Simulation summary

CdF6Sn [P21/c], non-spin-polarized by r2SCAN+rVV10 → formation energy -2.67 eV per atom
MgSc2O4 [R3m] by HSE → formation energy -3.41 eV per atom
AcIrSe3 [Pnma] by r²SCAN → formation energy -1.34 eV per atom
Ba3NbO13Sc4Sr2 [P-1] by r²SCAN → formation energy -3.35 eV per atom
BiFeMg2O6 [R3] by HSE → formation energy -1.81 eV per atom
Dy2Ge6Ni [Cmce] by r²SCAN → formation energy -0.59 eV per atom
Zr8O2N7 [P3m1] by r²SCAN → formation energy -2.19 eV per atom
CdCoS2 [Pna21] by r2SCAN+rVV10 → formation energy -0.61 eV per atom